crystal, symmetry, case, functional, remark, result
180° domain wall on the (11-20) plane in wurtzite GaN, -, "the armchair inversion boundary, at -1% biaxial strain across the polar axis", LDA on r2SCAN+rVV10 geometries, not checked against measurements, "wall energy 432 mJ/m²; barrier to domain-wall propagation by one step, whole wall moving together 351.5 mJ/m²"
the reaction Si(CH3)2(OCH(CH2N(CH3)2)(CH3))* → dmap* + Si(CH3)2* on Cu(111), -, dmap: 1-dimethylamino-2-propoxide, rev-vdW-DF2, this method missed its lab check, energy barrier for the surface reaction from the adsorbed initial state 1.14 eV
wurtzite AlN with Gd on 16.7% of the cation sites, -, "(0001) film at -2% biaxial strain, one quasi-random Al40Gd8N48 cell", r2SCAN+rVV10, -, average volume per cation 22.45 Å^3; axial ratio 1.639; ū (cell-averaged internal parameter) 0.3784; mean in-plane stress (tensile positive) -7.7 GPa
NH2 on the Si-terminated (10-12) surface of TaSi2, -, -, rev-vdW-DF2, this method missed its lab check, formation energy w.r.t. NH3(g) + H2(g) -1.23 eV
amorphous SiO2 with 4.1 OH per nm², -, "reaction Mo(CO)6 → Mo(CO)5* + CO at a full inhibitor layer of benzotriazole (bound by benzotriazole + OH* → C6H4N3* + H2O; 2.1 per nm²), less one molecule per cell,, 1.45 nm² cell, gas at 10 Pa", transition-state theory on rev-vdW-DF2//r2SCAN+rVV10, not checked against measurements; one patch of a glass that a learned potential made; the reference layer relaxed to a lower form; the slab has a lower form; with estimated vibrations, "common logarithm of the net per-site reaction rate in s⁻¹ at 150 °C, competition from other reactions ignored -10.3; common logarithm of the net per-site reaction rate in s⁻¹ at 250 °C, competition from other reactions ignored -8.2; common logarithm of the net per-site reaction rate in s⁻¹ at 350 °C, competition from other reactions ignored -6.8"
parallel-stacked BN bilayer with the top-layer anions directly above the bottom-layer cations, -, "at -2% biaxial strain, sites lettered from the bottom, anions in capitals", optB86b-vdW, not checked against measurements; sensitive to the choice of valence shells, interlayer spacing d (between the facing atomic planes) 3.264 Å
"polar orthorhombic (space group No. 29) ZrO2 with Sc on 6.25% of cation sites, compensating V_O on 1.56% and uncompensated V_O on 1.56% of O sites", -, "stress-free, one quasi-random Zr30Sc2O62 cell", r2SCAN+rVV10, not checked against measurements, arithmetic mean of the Voigt and Reuss bulk moduli 207 GPa; shear modulus (Voigt–Reuss–Hill average) 100 GPa
(111) face of silicon with Cl at a coverage of 2.6 nm⁻² substituting for H in an original termination of one H per outermost atom, -, "recoil ejection of Cl from the surface, kick along the outward normal to the Cl atom, which has 1 Cl-Si bond to the surface and is outermost, 1.15 nm² cell at 0 K, one trajectory after a recoil of 4.929 eV", r2SCAN molecular dynamics, -, change in potential energy ΔU at t = 10.27 fs 0.94 eV; change in potential energy ΔU at t = 22.81 fs 2.14 eV; change in potential energy ΔU at t = 38.21 fs 3.12 eV; change in potential energy ΔU at t = 55.81 fs 3.78 eV; change in potential energy ΔU at t = 80.01 fs 4.12 eV
gas-phase reaction NbOF3 → NbOF2 + F, -, -, a collision-limit estimate on r2SCAN-D4//PBE0-D3(BJ), not checked against measurements, "upper-bound log10 k(p→∞) at 200 °C, with k in s⁻¹ -49.6; upper-bound log10 k(p→∞) at 300 °C, with k in s⁻¹ -37.8; upper-bound log10 k(p→∞) at 400 °C, with k in s⁻¹ -29.6"
single adsorbed W atom on W(110) surface-alloyed with Cu to 25% of the top layer, -, -, transition-state theory on r2SCAN+rVV10, "not checked against measurements; the added element's arrangement is assumed; the prefactor is assumed, and may be tenfold off", rate constant kex(25 °C) per path for exchange with a surface atom 1.8e-07 s⁻¹; rate constant kex(100 °C) per path for exchange with a surface atom 0.0013 s⁻¹; rate constant kex(250 °C) per path for exchange with a surface atom 32 s⁻¹; rate constant kex(400 °C) per path for exchange with a surface atom 8600 s⁻¹
amorphous indium gallium oxide with an atomic In:Ga ratio of 1:1, -, "O atom (neighbours Ga at 1.84 Å (which has 4 O), Ga at 1.90 Å (5 O), In at 2.19 Å (4 O); 3.21 Å from the defect) at an O vacancy holding one H (charge 0; as H on metal; the missing O was bonded to 3 In; nearest metals In at 1.9 Å, In at 2.1 Å, Ga at 3.2 Å, In at 3.3 Å and In at 3.5 Å)", LAK on r2SCAN geometries, a learned potential made the glass; it may ionize in a larger cell; this form is never the stable one in HSE06, l = 0 component of the spin population in the atom's PAW augmentation sphere 0.011 electrons; p component of the local spin magnetization in the PAW sphere 0.067 electrons
reactant-complex minimum on the gas-phase potential energy surface for the protolysis Zn(C2H5)2 + HN(CH3)2 → Zn(N(CH3)2)(C2H5) + C2H6, -, singlet, ωB97M-V//ωB97X-D3(BJ), not checked against measurements, H − H(separated reactants) at 298 K -47.6 kJ mol⁻¹
sapphire (aluminum oxide), -, "interstitial cobalt, net spin 1 μB at charge 0 and 0 μB at charge -1", DD-r2SCAN, one charge is never the lowest (negative U), ε(-/0) − Ev 8.88 eV; Ec − ε(-/0) 1.27 eV
Nb replacing Ti at the 180° (100) DW in tetragonal-phase BaTiO3, -, "with a and b clamped to SrTiO3, charge +1, defect at (0.5, 0.5, 0.5) of the non-polar parent's cell, one defect per 65 Å² of wall", LDA on r2SCAN+rVV10 geometries, "not checked against measurements; uncorrected for its images' field, which can attract the wall", Eb to the domain wall (positive if attractive) 0.003 eV; absolute domain-to-domain energy difference of the defect 0.001 eV
RhHF5* + H* → RhF5* + H2* on RhAl(110) (Al/Rh termination), -, -, optB88-vdW//rev-vdW-DF2, this method puts whole depositions too far uphill; the surface itself rearranges, "reaction energy E_rxn, non-interacting separate adsorbates -1.24 eV"
Ru(0001) (clean surface), -, "reaction HfCp(NMe2)3 → Hf(C5H5)(NMe2)2* + NMe2* (HfCp(NMe2)3 = (cyclopentadienyl)tris(dimethylamido)hafnium) at a full inhibitor layer of iodoethane (bound by EtI → C2H4* + I* + ½ H2; 2.5 per nm²), 1.57 nm² cell, gas at 10 Pa", transition-state theory on r2SCAN+rVV10, "not checked against measurements; from a constrained structure, not a true saddle; the final products' energy is unknown; the inhibitors move aside, over an unknown barrier; with estimated vibrations", "common logarithm of the net per-site reaction rate in s⁻¹ at 150 °C, competition from other reactions ignored -26.4; common logarithm of the net per-site reaction rate in s⁻¹ at 250 °C, competition from other reactions ignored -22.7; common logarithm of the net per-site reaction rate in s⁻¹ at 350 °C, competition from other reactions ignored -20.2"
bcc Mo(110) / about 7 Å of melt-quenched MoO2 / fcc Cu(111) junction, -, "the lowest in energy of 3 small samples, listed from the bottom up, matched at 11:14 surface cells, strained by up to 1.7%, each crystal's close-packed rows turned from the last one's by 4°", LDA + Landauer transport, the same calculation in r2SCAN missed its lab check on sharp joins of pure metals; a learned potential made the glass; the film has reacted with the leads; its magnetic state is unsure, "specific resistance 4.63 fΩ m²; mean electron reflectance for upward incidence from the lower Mo 85.0 %; average electron reflection coefficient, incident from the top Cu 83.7 %; Landauer G/A 0.1821 ×10¹⁵ S/m²"
an isolated pair of neutral B and Fe atoms, -, "lowest electronic state found, relative to the separate atoms", scalar-relativistic LDA, not checked against measurements, two-body interaction energy at 0.1 Å separation 9342.7 eV; two-body interaction energy at 0.125 Å separation 6526.1 eV; two-body interaction energy at 0.15 Å separation 4772.3 eV; two-body interaction energy at 0.2 Å separation 2751.3 eV; two-body interaction energy at 0.25 Å separation 1693.4 eV; two-body interaction energy at 0.3 Å separation 1101.2 eV
hydroxylated m-HfO2(-111) with 2.3 terminal and 2.3 bridging OH groups per nm², -, "band of the rock of CH2 bonded to C and Zn (one mode per cell) at the reacting site after the step O-H* + ZnEt2 → O-ZnEt* + C2H6, 1.3 nm² cell", GGA-PBEsol, not checked against measurements; the product may have lower forms, infrared band strength per cell for out-of-plane polarisation 13 km/mol
reaction star-C4* → CCC* + C* on Si-terminated PtSi(011) (axes b < a < c), -, star-C4: three bare carbon atoms around a fourth, r2SCAN+rVV10//rev-vdW-DF2, the same calculation in rev-vdW-DF2 missed its lab check; the surface itself rearranges, energy barrier for the surface reaction from the adsorbed initial state 0.69 eV
the reaction CH3C(CH3)O* + O* → CH3C(CH2)O* + OH* on Mo(110), -, -, harmonic transition-state theory on RPBE//rev-vdW-DF2, -, "log10 of the forward reaction rate per site in s⁻¹ at unit coverages and 200 °C -1.0; log10 of the forward reaction rate per site in s⁻¹ at unit coverages and 300 °C 1.4; log10 of the forward reaction rate per site in s⁻¹ at unit coverages and 400 °C 3.1; log10 kb (s⁻¹ per site, unit coverages) at 300 °C 6.3"
gaseous P(OEt), -, name: ethoxophosphorus, B2GP-PLYP-D3(BJ)//ωB97X-D3(BJ), "the singlet is spin-contaminated, so the true gap is probably about twice this", ΔE_elec(singlet − triplet) 0.29 eV
the gas-phase addition MoO2Br2 + BCl3 → MoO(BCl2O)Br2Cl, -, -, transition-state theory with Eckart tunneling on r2SCAN-D4//ωB97X-D3(BJ), not checked against measurements; may be far slower at low pressure, log10 of the high-pressure-limit rate constant (cm³ molecule⁻¹ s⁻¹) at 100 °C -16.3; log10 of the high-pressure-limit rate constant (cm³ molecule⁻¹ s⁻¹) at 200 °C -16.1; log10 of the high-pressure-limit rate constant (cm³ molecule⁻¹ s⁻¹) at 300 °C -15.9; log10 of the high-pressure-limit rate constant (cm³ molecule⁻¹ s⁻¹) at 400 °C -15.8
IrAl, Pm-3m, "free-standing 1.06 nm thick (110) film, 5 atomic layers, with 7.9 F atoms/nm² adsorbed in an ordered layer on the top face", RPBE on rescaled r2SCAN geometries, this method missed its lab check on elements' work functions, average work function of the top and bottom surfaces 5.44 eV
intermediate in the aqueous cleavage of the B-O bond of [B(OH)F2-OSiH3]⁻ (a cluster model of borosilicate glass) by HF with H3O⁺, -, "3 further explicit waters, etchant at 1 mol/L, its parts already together, dissociative path; at this point: with the bond broken and nothing in its place", B3LYP-D4/C-PCM, -, distance between the central B and the leaving O 2.668 Å
amorphous In-Ga-Zn-O (In:Ga:Zn = 1:3:2), -, "H atom (neighbours In at 1.73 Å (which has 3 O), Zn at 1.91 Å (4 O); nearest O at 2.31 and 2.60 Å) at interstitial H (charge -1; as H on metal; nearest metals In at 1.7 Å, Zn at 1.9 Å, Ga at 2.3 Å, Ga at 2.9 Å and In at 3.3 Å)", LAK on r2SCAN geometries, "such values missed their lab check, which had only other elements; a learned potential made the glass; usually not the lowest form at this charge", ²H C_Q 0.076 MHz; EFG tensor asymmetry 0.21
interstitial hydrogen near the interface between amorphous SiO2 and the underlying amorphous InGaZnO4, -, "0.6 Å into the amorphous SiO2 from interface 2, bonded to 1 O at charge +1, bonded to 1 In + 1 Zn at charge -1, Fermi level at the VBM of amorphous InGaZnO4, against H2 molecules", HSE, one site in one model; not checked against measurements, formation energy (q = +1) -3.08 eV
CoF + H⁺ + 2e⁻ channel in the electron ionization of gas-phase CoHF, -, -, r2SCAN-D4//ωB97X-D3(BJ), not checked against measurements; a ground state's spin is unsure, thermochemical onset at 0 K 16.46 eV
4-atom Mo cluster on the bare RuAl(110) surface, -, unreacted with the surface, r2SCAN+rVV10, this method missed its lab check; the slab's magnetism may be an artefact, energy of the heaped or upright form less the flat-lying form 1.84 eV
Al in place of Hf paired with a vacancy of O at the 180° domain wall on (110) in polar orthorhombic (Pca21) HfO2, -, "with the tetragonal pattern reversed and the polar layers in register, charge +1, defect at (0, 0, 0) and (0.25, -0.25, 0.25) of the non-polar parent's cell, 3-fold O site, one defect per 73 Å² of wall, wall moving with oxygen crossing the cation plane", r2SCAN+rVV10, not checked against measurements; depends on the cell's width, "DW migration barrier, defect-free, same wall area 0.264 eV"
P21/c ZrO2 with 6.25% of the cations replaced by La and 3.12% by W, -, "stress-free, one quasi-random Zr29La2WO64 cell", r2SCAN+rVV10, -, "εr^S (static, mean) 21.3; smallest principal component of the clamped static dielectric tensor 17.0; second-largest principal static permittivity at constant strain 22.5; largest principal static dielectric constant at fixed strain 24.3"
Ta(CH3O)3(NH) adsorbed on (10-11)-oriented ε-TaN terminated by nitrogen atoms, -, -, optB88-vdW//rev-vdW-DF2, the same calculation in rev-vdW-DF2 missed its lab check, "formation energy relative to Ta(s), CH4(g), H2O(g), NH3(g) and H2(g) -3.97 eV"